Compound; Space group; Method; Result
(110) In1 Rh2 Sc1 surface; Fm-3m; DFT-r2SCAN; work function 4.2 eV
B1 Be2 Li1 O4; Pc; DFT-r2SCAN; "density 2.97 g/cm³; cohesive energy 6.07 eV/atom"
B8 Ta3; Fmmm; DFT-r2SCAN; formation energy -0.6 eV per atom
H1 I2 K1; Pmn2_1; r2SCANh; calculated band gap 5.1 eV